formula	space group	system	theory	remark	result
heterobilayer of SnSSe atop ZrSe2 obtained from AbC CbA stacking by shifting the upper layer 1/6 of the cell's long diagonal, Se-Sn-S from the bottom	-	sites lettered from the bottom, anions in capitals, strained to a common lattice, AbC AcB is at 1/3	r2SCAN+rVV10	not checked against measurements	energy measured from that of the AbC AcB stacking sequence 50.41 meV per unit cell; interlayer gap Δz between the interfacial atomic planes 3.487 angstrom; potential step (top vacuum minus bottom vacuum) -218.7 mV
substitutional W (on Ti) at the (131) twin interface in Strukturbericht C54 TiSi2	-	1.37 solute atoms per nm², with a the shortest axis and c the longest	r²SCAN	not checked against measurements; the solute's site lies off the boundary plane	E_seg (best site, relative to the matching site in bulk TiSi2, negative if bound) 0.09 eV
non-crystalline In-Ga oxide of metal composition In:Ga = 3:1	-	In atom (with a share of the trapped electrons; neighbours O at 2.24, 2.25, 2.30 and 2.33 Å; nearest metal In at 3.01 Å; 1.65 Å from the defect) at an O vacancy (charge 0; the missing O was bonded to 3 In and 1 Ga; nearest metals In at 1.7 Å, In at 2.0 Å, Ga at 2.4 Å, In at 2.7 Å and In at 3.6 Å)	LAK ΔSCF on r2SCAN geometries	not checked against measurements; a learned potential made the glass	EB(In 3d) − ⟨EB(In 3d, defect-free film)⟩ -0.05 eV
the reaction CH2NH2* → CH2NH* + H* on Si/Ti-terminated Ti5Si3(0001)	-	-	r2SCAN+rVV10//rev-vdW-DF2	the same calculation in rev-vdW-DF2 missed its lab check; run without spin, with rev-vdW-DF2's change with spin added; the program warned about an electronic state	activation energy from the adsorbed reactant 1.33 eV
opening of the adsorbed cyclo[C(CHCH)CCCHCH] ring into CHCHCCHCHCC* on Al-terminated NiAl(100)	-	-	r2SCAN+rVV10//rev-vdW-DF2	not checked against measurements	ΔEr (each adsorbed species calculated separately) 0.19 eV
zinc blende boron phosphide	F-43m, #216	B-site La, charge +1, 1 unpaired electron, La relaxed off the site	HSE06 (partly with r2SCAN force constants) + T-matrix	not checked against measurements; leaves out scattering by the defect's spin or reorientation; rough, as its electronic state depends on the k-points	lowest-lying phonon scattering resonance frequency, phase-shift derived, sharp or broad 1.6 THz
o-HfO2 (Pca21) with 6.25 cation % Y filled layer by layer into adjacent cation planes stacked along [001] and compensating vacancies at 1.56% of the O positions	-	stress-free, Hf30Y2O63 cell, uniform polarization reversal with oxygen crossing the cation planes, through Pbcm	r2SCAN+rVV10	this method missed its lab check; real films switch at far lower fields	Ec,int from the path's maximum slope, forward direction 16.7 MV/cm; Ec (intrinsic, max. path slope, backward) 16.7 MV/cm
amorphous Al2O3/amorphous In3GaZn2O8 heterostructure	-	O atom (bonded to 1 Zn at 1.95 Å and 3 In at 2.17 to 2.24 Å; 2.7 Å from the defect's centre; 5.6 Å into the amorphous In3GaZn2O8 from the interface) at an O vacancy with added N (charge -1; 6.8 Å into the amorphous In3GaZn2O8 from the interface) in a stack	PBEsol ΔSCF on HSE06 geometries	atoms' shifts narrowly missed their lab check; one small model of the interface; includes a wider rearrangement of the stack	O 1s BE shift vs. the same atom without the defect -0.38 eV; O 1s chemical shift due to initial-state effects, relative to the same atom in the defect-free system -0.36 eV; O 1s chemical shift due to final-state effects, relative to the same atom in the defect-free system -0.02 eV
zirconium adatom on rhodium (100)	-	-	RPBE	the same calculation in r2SCAN+rVV10 missed its lab check on barriers	minimum activation energy for surface diffusion by hopping 0.738 eV
clean (010) surface of β-Ga2O3	-	Cl atom (bonded to Ga of the surface) of reacted SiH2Cl2 (split into SiH2 (on O) and 2 × Cl (on Ga)), coverage 0.73 per nm²	PBEsol ΔSCF on r2SCAN+rVV10 geometries	not checked against measurements; the surface is metastable, as it has a lower form; other products may be lower	Cl 2p3/2 core-electron binding energy shift (ΔCEBE) relative to Cl bound to Si in an isolated SiH2Cl2 molecule -1.97 eV
amorphous 3:2:1 indium-gallium-zinc oxide	-	Ga atom (bonded to 4 O at 1.82 to 1.85 Å), defect-free, quenched sample 5	r²SCAN	such values missed their lab check; a learned potential made the glass	⁷¹Ga QCC (C_Q) -7.5 MHz; electric field gradient asymmetry parameter 0.55
Ge(100)-(2×1):I with one I per dimer atom	-	etch step (*Ge)2(*GeI)GeI + I2(g) → (*Ge)(*GeI)GeI2 + *GeI (I2 breaking the Ge-Ge back bond), 1.28 nm² cell	HSE06-D3(BJ)//r2SCAN+rVV10	not checked against measurements	reactant adsorption energy (negative if bound) -0.44 eV; E_rxn (product minus isolated reactants) 0.92 eV